Computed values

We ran r2SCAN meta-GGA on Sr on the La site in BaLaNO [R3m] (site fraction 1/7) (remark: doubtful) and found that its total spin moment per cell is 1 Bohr magnetons.

When Zr on the Mg site in chalcopyrite magnesium silicon diphosphide (site fraction 1/10) is calculated with DFT (PBEsol), the total spin moment per cell is 1.925 Bohr magnetons and the largest single-site spin moment (m_max) is 0.737 Bohr magnetons.